Calculated properties

With r²SCAN, we obtain for a PtNi₂(001) slab in Immm, No. 71 (thickness t = 7.7 Å) a computed bandgap energy of 0.00 eV. Calculations on the (100) surface of GeSc2Se2Te2 in Imm2 (8.5 Å film) with HSE yield a computed bandgap energy of 1.12 eV. With LDA, we obtain for a Ru₃Pt(100) slab in Imm2, No. 44 (thickness t = 5.4 Å) a computed bandgap energy of 0.00 eV. Calculations on Al₂AsN in P4/mmm, No. 123 with HSE yield a computed bandgap energy of 0.00 eV. Calculations on a β-germanium nitride(0001) slab (thickness t = 7.8 Å) with HSE06@PBE yield a computed bandgap energy of 1.77 eV. With HSE06@PBE, we obtain for the (11-20) surface of YNbN2S in P-6m2 (3.6 Å film) a computed bandgap energy of 2.54 eV. With LDA, we obtain for an ordered In₀.₅Al₀.₅Sb(112̄0) slab in R3m, No. 160 (thickness t = 6.7 Å) (remark: doubtful: the gap is so narrow that the bands may be crossed or inverted) a computed bandgap energy of 0.07 eV. Calculations on an ultrathin sheet of ordered Ge₀.₅Sn₀.₅S₀.₅Te₀.₅ in Amm2, No. 38 (2-layer stack) with r2SCAN+rVV10 yield a computed bandgap energy of 0.18 eV. As measured, bulk SiO2 (quartz, P3121) has a band gap of 9.0 eV (approximate). With HSE06@PBE, we obtain for a (0001) slab of low quartz (silica) (thickness t = 9.1 Å) a computed bandgap energy of 5.54 eV. Calculations on an ultrathin sheet of tungsten ditelluride (WTe₂) with GGA-PBEsol yield a computed bandgap energy of 1.23 eV. With HSE, we obtain for In₂AlP₃ in P3m1, No. 156 a computed bandgap energy of 1.92 eV. Experimentally, bulk ZrO2 (phase not stated) has a band gap of 5.83 eV. With PW91, we obtain for an anatase-type zirconium dioxide(001) slab (thickness t = 16.2 Å) a computed bandgap energy of 3.10 eV. Calculations on a (110) slab of sodium tetrasulfide (NaS₂) in I4̄2d, No. 122 (thickness t = 3.4 Å) with HSE06@PBE yield a computed bandgap energy of 3.44 eV. Experimentally, bulk Ni2Si (Pnma) has a band gap of 0 eV (metallic, no gap). Calculations on a (100) slab of dinickel silicide (Ni₂Si) in Pnma, No. 62 (thickness t = 10.0 Å) with r²SCAN yield a computed bandgap energy of 0.00 eV. With PBE0@PBE, we obtain for an ordered In₀.₂₅Ga₀.₅Al₀.₂₅P(010) slab in Cm, No. 8 (thickness t = 9.9 Å) a computed bandgap energy of 2.41 eV. Calculations on a lonsdaleite germanium(101̄0) slab (6.9-Å-thick slab passivated with hydrogen) with HSE yield a computed bandgap energy of 1.63 eV.